{"formula": "Sr4AsI5", "sg": "C2/m", "xc": "HSE06", "avg. NN distance at the Sr site (6 neighbors) [angstrom]": 3.302}
{"formula": "Pb3Sr2BaS6", "sg": "C2/m, #12", "xc": "r2SCAN", "avg. NN distance at the Sr site (6 neighbors) [angstrom]": 3.018}
{"formula": "ordered Sr0.5Ca0.5Ag2S2", "sg": "C2/m, #12", "xc": "HSE06", "avg. NN distance at the Sr site (6 neighbors) [angstrom]": 2.962}
{"formula": "PtSrAs2O8", "sg": "C2/m, #12", "case": "constrained to the BaPtAs2O8 lattice", "xc": "r2SCAN", "avg. NN distance at the Sr site (6 neighbors) [angstrom]": 2.718}